DFT results

Within HSE06-D3(BJ)//r2SCAN+rVV10 with a ωB97M-V cluster correction, the etch step H(g) → H (on its neighbour Si), with the surface's Ge-Si parted (the first reaction of H• near the Ge-Si back bond of (*Si)2GeH2; once the site has reacted with 1 H2) on Si₀.₅Ge₀.₅(100) (2×1) reconstruction with one H on each atom of the dimers (at a site where one Si atom starts bonded to Si at 2.36, Ge at 2.38, Ge at 2.39, Ge at 2.40 Å, 1.22 nm² cell) (remark: not checked against measurements; one random arrangement of the alloy) is found to have a ΔE_rxn (separated reactants → product) of -1.00 eV.

Within optB88-vdW//rev-vdW-DF2, the reaction Ni(cyclo[CCHCHCHCH])(Cp)* → Ni(Cp)* + cyclo[CCHCHCHCH]* on Si-terminated NiSi2(111) (remark: this method puts whole depositions too far uphill) is found to have an energy change of the surface reaction, each species adsorbed on its own of -0.65 eV.

the elementary step CH₂NH* → CH₂N* + H* over the silicon-terminated (021) facet of C49-phase TiSi₂ (axis convention a < c < b) was studied in r2SCAN+rVV10//rev-vdW-DF2 (remark: not checked against measurements; the surface itself rearranges), where its energy change of the surface reaction, each species adsorbed on its own equals -0.22 eV.

Within RPBE//rev-vdW-DF2, the reaction Al(N(CH3)2)2(Cp)* → Al(N(CH3)2)(Cp)* + N(CH3)2* on Al/Ni-terminated NiAl(110) (remark: this method puts whole depositions too far uphill) is found to have an energy change of the surface reaction, each species adsorbed on its own of -0.02 eV.

the reaction AlH3F* + RuOF3* → RuHOF3* + AlH2F* on Ru(0001) was studied in optB88-vdW//rev-vdW-DF2 (remark: this method puts whole depositions too far uphill), where its energy change of the surface reaction, each species adsorbed on its own equals 0.47 eV.

the reaction Rh(CH2CHCH2)* + H* → Rh* + CH3CHCH2* on Rh(211) was studied in optB88-vdW//rev-vdW-DF2 (remark: this method puts whole depositions too far uphill), where its energy change of the surface reaction, each species adsorbed on its own equals 0.26 eV.

The reaction Si-N + HCl → Si-Cl + H-N of one molecule with one Si-N bond in non-crystalline Si₃N₄ (at one 1.65 Å bond picked as typical, with the attacked Si bonded to 4 N, and the leaving N to 2 Si at an angle of 129° to the bond) was studied in rev-vdW-DF2 on r2SCAN+rVV10 geometries (remark: the same calculation in r2SCAN+rVV10 missed its lab check on reaction energies; a learned potential made the glass; other bonds change too; the molecule splits at another bond first; the attacked bond doesn't fully break), where its reaction energy ΔE referenced to the isolated molecule and the bare glass, negative if favorable equals 1.74 eV.

the reaction MoO2Br2* → MoO2Br* + Br* on Mo(321) was studied in optB88-vdW//rev-vdW-DF2 (remark: this method puts whole depositions too far uphill), where its energy change of the surface reaction, each species adsorbed on its own equals -0.62 eV.

The reaction SiH3Me → SiCH5* + H* (SiH3Me = methylsilane) on SiO₂ (amorphous, dried, strained exposed Si, 1.4 free OH/nm²) (1.45 nm² cell) was studied in rev-vdW-DF2//r2SCAN+rVV10 (remark: not checked against measurements; one patch of a glass that a learned potential made; the slab has a lower form), where its energy change of reaction from isolated reactants to adsorbed products equals -1.42 eV.

The reaction O-[C4H12NSi]* + Hf(NEtMe)4 → O-Hf(NEtMe)3* + [C4H12NSi]NEtMe (Hf(NEtMe)4 = tetrakis(ethylmethylamido)hafnium) at a full inhibitor layer of bis(dimethylamino)dimethylsilane (bound by SiMe2(NMe2)2 + H* → SiC4H12N* + C2H7N; 1.7 per nm²) on amorphous HfO2 with 6.7 OH per nm² (1.19 nm² cell) was studied in rev-vdW-DF2//r2SCAN+rVV10 (remark: not checked against measurements; one patch of a glass that a learned potential made; other bonds change too), where its energy change of reaction from isolated reactants to adsorbed products equals 0.42 eV and its reaction energy between isolated reactants and isolated products equals -0.49 eV.

Within r2SCAN+rVV10//rev-vdW-DF2, the surface reaction HCl(ads) → Cl(ads) + H(ads) on W(110) (remark: not checked against measurements) is found to have an energy change of the surface reaction, each species adsorbed on its own of -2.64 eV.

the reaction SiF3N(CH3)2* → N(CH3)2* + SiF3* on Si-terminated IrSi(011) (axes b < a < c) was studied in optB88-vdW//rev-vdW-DF2 (remark: not checked against measurements), where its energy change of the surface reaction, each species adsorbed on its own equals -0.76 eV.